DFT results

We ran DFT-r2SCAN on BaZnAg3 (space group I4mm) and found that its density is 7.301 g/cm³, its mean distance to the nearest neighbour is 2.808 Å, its lattice constant a is 4.763 Å, its lattice constant c is 10.55 Å and its mean distance from the Ag site to its first shell of neighbours is 2.749 Å. When Hf4CuGeC2 (space group P-6m2) is calculated with DFT-r2SCAN, the density is 11.63 g/cm³, the mean distance to the nearest neighbour is 2.408 Å, the lattice constant a is 3.278 Å, the lattice constant c is 13.41 Å and the mean distance from the Cu site to its 12 nearest neighbours is 3.030 Å. We ran DFT-r2SCAN on TaMo4 (space group R-3m) and found that its density is 11.69 g/cm³, its mean distance to the nearest neighbour is 2.730 Å, its lattice constant a is 4.494 Å, its lattice constant c is 13.76 Å and its mean distance from the Ta site to its 8 nearest neighbours is 2.765 Å. We ran DFT-r2SCAN on NbMo4 (space group R-3m) and found that its density is 9.871 g/cm³, its mean distance to the nearest neighbour is 2.734 Å, its lattice constant a is 4.494 Å, its lattice constant c is 13.76 Å and its mean distance from the Nb site to its 14 nearest neighbours is 2.934 Å. We ran DFT-r2SCAN on ordered Mg0.25Zn0.75Te0.25S0.5Se0.25 (space group Amm2) and found that its density is 4.367 g/cm³, its mean distance to the nearest neighbour is 2.431 Å, its lattice constant a is 4.022 Å, its lattice constant b is 8.156 Å, its lattice constant c is 11.39 Å and its mean distance from S to its 4 nearest neighbours is 2.403 Å. When Cu2ScAlO4 (space group R-3m) (m/n superlattice, m = 1, n = 1) is calculated with DFT-r2SCAN, the density is 4.805 g/cm³, the mean distance to the nearest neighbour is 1.888 Å, the lattice constant a is 3.031 Å, the lattice constant c is 34.27 Å, the mean distance from Al to its 6 nearest neighbours is 1.974 Å and the mean distance from Sc to its 6 nearest neighbours is 2.069 Å. When BaCu2P4 (space group Fddd) is calculated with DFT-HSE06, the density is 4.337 g/cm³, the mean distance to the nearest neighbour is 2.367 Å, the lattice constant a is 6.258 Å, the lattice constant b is 8.559 Å, the lattice constant c is 22.20 Å and the mean distance from the Cu site to its 2 nearest neighbours is 2.242 Å. When PtAg3 (space group Pm-3m) is calculated with DFT-r2SCAN, the density is 12.95 g/cm³, the mean distance to the nearest neighbour is 2.865 Å, the lattice constant a is 4.052 Å and the mean distance from the Pt site to its 12 nearest neighbours is 2.865 Å. When ZrNiSi (space group Imma) is calculated with DFT-r2SCAN, the density is 6.901 g/cm³, the mean distance to the nearest neighbour is 2.604 Å, the lattice constant a is 4.932 Å, the lattice constant b is 5.016 Å, the lattice constant c is 6.926 Å and the mean distance from the Zr site to its 16 nearest neighbours is 2.933 Å. We ran DFT-r2SCAN on Cs2NaAlBr6 (space group Fm-3m) and found that its density is 4.076 g/cm³, its mean distance to the nearest neighbour is 2.829 Å, its lattice constant a is 10.90 Å and its mean distance from the Al site to its 6 nearest neighbours is 2.521 Å. We ran DFT-r2SCAN on ordered Ba0.5Ca0.5MoO4 (space group I-4) and found that its density is 4.617 g/cm³, its mean distance to the nearest neighbour is 1.915 Å, its lattice constant a is 5.449 Å, its lattice constant c is 12.05 Å, its mean distance from Ca to its 8 nearest neighbours is 2.553 Å and its mean distance from Ba to its 8 nearest neighbours is 2.689 Å. When Ta5MoPt2 (space group P-4m2) is calculated with DFT-PBEsol, the density is 17.34 g/cm³, the mean distance to the nearest neighbour is 2.619 Å, the lattice constant a is 5.120 Å, the lattice constant c is 5.080 Å, the mean distance from Mo to its 14 nearest neighbours is 2.968 Å and the mean distance from Ta to its 14 nearest neighbours is 2.968 Å. We ran DFT-HSE06 on NaSrInF6 (space group P312) and found that its density is 3.876 g/cm³, its mean distance to the nearest neighbour is 2.147 Å, its lattice constant a is 5.699 Å, its lattice constant c is 5.170 Å and its mean distance from the In site to its 6 nearest neighbours is 2.083 Å. When Cs2Ga2Br5Cl (space group P1) is calculated with DFT-PBEsol, the density is 3.700 g/cm³, the mean distance to the nearest neighbour is 2.605 Å, the lattice constant b is 7.393 Å, the lattice constant c is 8.568 Å and the mean distance from Br to its nearest neighbour is 2.396 Å. When AuGe (space group P6_3/mmc) is calculated with DFT-PBEsol, the density is 11.61 g/cm³, the mean distance to the nearest neighbour is 2.698 Å, the lattice constant a is 4.010 Å and the mean distance from the Ge site to its 6 nearest neighbours is 2.698 Å. When ZrNiCuAl (space group F-43m) ((001)-plane biaxial strain: +1.5%) is calculated with DFT-r2SCAN, the density is 6.818 g/cm³, the mean distance to the nearest neighbour is 2.670 Å, the shortest distance from Cu to its first shell of neighbours is 2.670 Å, the longest distance from Cu to its first shell of neighbours is 2.670 Å and the strain normal to the (001) plane is -1.730 %. We ran DFT-PBEsol on ordered Li3Sb0.5As0.5 (space group P4/mmm) (m/n superlattice, m = 1, n = 1) and found that its density is 3.176 g/cm³, its mean distance to the nearest neighbour is 2.702 Å, its lattice constant a is 4.448 Å, its lattice constant c is 6.298 Å, its mean distance from Sb to its 8 nearest neighbours is 2.774 Å and its mean distance from As to its 8 nearest neighbours is 2.678 Å. When LaAuAs (space group I4_1md) is calculated with DFT-r2SCAN, the density is 9.438 g/cm³, the mean distance to the nearest neighbour is 2.792 Å, the lattice constant a is 4.338 Å, the lattice constant c is 15.36 Å and the mean distance from the Au site to its 3 nearest neighbours is 2.533 Å. When Zr2Sn3S7Se3 (space group P3m1) is calculated with rVV10, the density is 4.558 g/cm³, the mean distance to the nearest neighbour is 2.640 Å, the lattice constant a is 3.769 Å, the lattice constant c is 29.61 Å and the mean distance from the Zr site to its 6 nearest neighbours is 2.658 Å. When BaIrGe2 (space group R-3m) is calculated with DFT-PBEsol, the density is 8.815 g/cm³, the mean distance to the nearest neighbour is 2.718 Å, the lattice constant a is 4.197 Å, the lattice constant c is 17.59 Å and the mean distance from the Ba site to its 6 nearest neighbours is 3.254 Å. We ran DFT-HSE06 on AgBa2ReO6 (space group Fm-3m) and found that its density is 7.303 g/cm³, its mean distance to the nearest neighbour is 2.145 Å, its lattice constant a is 8.456 Å and its mean distance from the Ag site to its 6 nearest neighbours is 2.357 Å. When KH4WNS4 (space group I-4) is calculated with HSE06+D3, the density is 2.764 g/cm³, the mean distance to the nearest neighbour is 1.759 Å, the lattice constant a is 7.491 Å, the lattice constant c is 7.907 Å and the mean distance from the K site to its 4 nearest neighbours is 3.263 Å. When RbAgCaH4 (space group I4mm) is calculated with DFT-r2SCAN, the density is 2.995 g/cm³, the mean distance to the nearest neighbour is 2.134 Å, the lattice constant a is 4.138 Å, the lattice constant c is 15.38 Å and the mean distance from the Ag site to its 9 nearest neighbours is 3.166 Å. When zinc-blende beryllium sulfide ((110)-plane biaxial strain: +1%) is calculated with DFT-HSE06, the density is 2.350 g/cm³, the mean distance to the nearest neighbour is 2.106 Å, the shortest distance from S to its first shell of neighbours is 2.106 Å, the longest distance from S to its first shell of neighbours is 2.118 Å and the strain normal to the (110) plane is -0.437 %. When unstrained BeS (ZnS type, F-43m) is measured, the density is 2.36 g/cm³. We ran DFT-PBEsol on Sr2Au2NiO2Se2 (space group I4/mmm) and found that its density is 8.777 g/cm³, its mean distance to the nearest neighbour is 2.477 Å, its lattice constant a is 3.965 Å, its lattice constant c is 19.68 Å and its mean distance from the Au site to its 8 nearest neighbours is 2.801 Å. We ran DFT-r2SCAN on CsRb2AuC4N4 (space group Cc) and found that its density is 3.577 g/cm³, its mean distance to the nearest neighbour is 1.721 Å, its lattice constant a is 13.92 Å, its lattice constant b is 10.46 Å, its lattice constant c is 8.376 Å and its β of the conventional cell is 113.0 °. When CaCdLaAg (space group P4mm) is calculated with DFT-r2SCAN, the density is 5.978 g/cm³, the mean distance to the nearest neighbour is 3.265 Å, the lattice constant a is 3.767 Å, the lattice constant c is 7.815 Å and the mean distance from the Cd site to its 14 nearest neighbours is 3.550 Å. When ordered Mg0.25Hg0.75S0.5Se0.25Te0.25 (space group Cm) is calculated with DFT-r2SCAN, the density is 6.599 g/cm³, the mean distance to the nearest neighbour is 2.556 Å, the lattice constant a is 15.82 Å, the lattice constant b is 4.346 Å, the lattice constant c is 7.337 Å and the β of the conventional cell is 116.5 °. We ran DFT-r2SCAN on Ti3MoSi2 (space group P-3m1) and found that its density is 5.543 g/cm³, its mean distance to the nearest neighbour is 2.580 Å, its lattice constant a is 4.417 Å, its lattice constant c is 5.244 Å and its mean distance from the Si site to its 14 nearest neighbours is 2.913 Å. We ran DFT-r2SCAN on CsHSe3 (space group P2_1) and found that its density is 3.853 g/cm³, its mean distance to the nearest neighbour is 2.177 Å, its lattice constant a is 5.177 Å, its lattice constant b is 8.745 Å, its lattice constant c is 7.261 Å and its β of the conventional cell is 103.5 °. We ran DFT-r2SCAN on Sr2TlInBrCl5 (space group P1) and found that its density is 3.599 g/cm³, its mean distance to the nearest neighbour is 2.945 Å, its lattice constant a is 7.736 Å, its lattice constant b is 7.821 Å, its lattice constant c is 7.890 Å and its mean distance from Br to its 4 nearest neighbours is 3.172 Å. We ran DFT-HSE06 on Sr4AsI5 (space group C2/m) and found that its density is 4.095 g/cm³, its mean distance to the nearest neighbour is 3.219 Å, its lattice constant a is 20.45 Å, its lattice constant b is 4.681 Å, its lattice constant c is 9.260 Å and its β of the conventional cell is 104.1 °.